| Crystal | Space group | Case | Method | Remark | Result |
|---|---|---|---|---|---|
| SnPb4Se5 | C2/m | (100)-oriented surface, 12.4 Å film | r2SCAN-L | - | EA 3.61 eV |
| Sn2Zr2S7Se | Pm | - | HSE12 | - | theoretical lowest direct bandgap 1.210 eV |
| Zn4YMg | P6/mmm | neutral vacant yttrium site, 36-atom cell | DFT-LDA | - | electronic density of states near the Fermi level (within about 0.4 eV) 0.468 states/eV per atom |
| MnNb4Ta3 | P4/mmm | - | SevenNet-0 (machine-learned potential) | - | formation enthalpy -0.02 eV/atom |
| PdRhIr | P-3m1 | (10-11)-oriented surface, 9.2 Å film | HSE | - | theoretical VBM–CBM gap 0.00 eV |
| InPS2Se2 | C2 | (100)-oriented surface, 14.7 Å film | HSE | - | theoretical lowest direct bandgap 2.657 eV |
| HfZr4NbN6 | P3m1 | neutral Zr vacancy (site 3 of 4), 36-atom cell | rMS-RPBEl | - | electronic density of states near the Fermi level (within about 0.4 eV) 0.282 states/eV per atom |
| YMnPdSi2 | I-4m2 | (100) surface, 6.0 Å film | HSE | - | E_vac − EF 4.16 eV |
| Nb2Mg2O7 | C2/m | (010)-oriented surface, 13.1 Å film | r2SCAN+rVV10 | - | EA 3.29 eV |
| BiScBa2O6 | R-3 | - | HSEsol | - | theoretical width of the largest electronic gap close to EF 3.419 eV; theoretical energy of the lowest unoccupied state relative to the highest occupied state 3.419 eV |
| BaCo3NiO8 | R-3m | Cu substituting for Ni, 1 in 4 | vdW-DF-C09 | doubtful: the moment doesn't fit the electron count, so bands are partly filled on this k-mesh | theoretical energy of the lowest unoccupied state relative to the highest occupied state 0.000 eV |
| SrAu6Ge | R-3m | (11-20) surface, 10.3 Å film | HSE | doubtful: it includes the strain energy of another functional's geometry | specific surface energy 0.74 J m-2 |